First-principles data

At the DFT-PBEsol level, the (1 1 0) face of silicon [No. 12] (10.8 Å film, hydrogen-capped) shows a calculated smallest direct gap of 1.976 eV. Measurements on bulk Si (diamond, Fd-3m) find a smallest direct gap of 3.4 eV (approximate). According to DFT-HSE06, niobium gallium carbide [No. 166] has a DOS within ~0.4 eV of EF of 0.370 states/eV per atom. At the r²SCAN+rVV10 level, the point defect Co_Ir^{0} in MoIr2Co [No. 63] (32-atom cell) shows a DOS within ~0.4 eV of EF of 0.589 states/eV per atom, a spin polarisation of the electronic states near the Fermi level of 15.85 %, a total magnetic moment per cell of 12.16 μ_B and a maximum local spin moment of 1.538 μ_B. According to DFT-PBEsol, the (100) surface of Fe3Al2B2 [Cmmm] (5.8 Å film) (remark: doubtful: the cells may differ in a second way, such as a distortion that only some of them made, so their differences needn't come from the stated change) has a geometric slab thickness excluding atomic radii of 4.767 Å and a shortest interatomic distance d_min of 1.726 Å. According to EAM (force field), Pt5Pd4 [No. 71] has a GH of 64.08 GPa, a Young's modulus E in the Hill approximation of 178.0 GPa, a VRH Poisson's ratio of 0.389, a polycrystalline longitudinal sound velocity of 4.493 km/s, a vt (polycrystal) of 1.914 km/s and a Debye temperature ΘD from the average sound velocity of 262.5 K. According to DFT-PBEsol, Hg2Zn4STe5 [No. 8] has a calculated widest gap in the density of states around EF of 0.230 eV and a calculated electronic gap between occupied and empty levels of 0.230 eV. At the DFT-r2SCAN level, the (0001) face of Au2In3 [No. 194] (13.2 Å film) shows a surface energy per unit area of 0.67 J m-2. According to DFT-HSE06, Hf2Ta2C3 [No. 12] has a DOS within ~0.2 eV of EF of 0.243 states/eV per atom. At the DFT-r2SCAN level, the (11-20) face of RbSbTe2 [No. 160] (4.4 Å film) (remark: doubtful: it includes the strain energy of another functional's geometry) shows a surface energy per unit area of 0.14 J m-2. At the HISS level, the (010) surface of YHOSe [P21/m] (13.8 Å film) shows a calculated band gap of 3.78 eV. At the DFT-r2SCAN level, the (100) surface of BaPtIn3 [I4mm] (4.8 Å film) shows an electron work function of 3.23 eV. According to DFT-PBEsol, LiZrPtGa [No. 216] has an electron effective mass of 1.92 mₑ.